Crystal	Symmetry	System	Functional	Theoretical HOMO-LUMO gap [eV]
cuprite-type Ag$_{2}$O	-	Li$_\text{i}$ (q = 0) center, 24 atoms per supercell	revPBE	0.000
tantalum niobium nitride (TaNb$_{5}$N$_{6}$)	Pmm2	Hf$_\text{Nb}$ center (site 3 of 3), x_Hf = 10%	hybrid DFT (HSE06)	0.000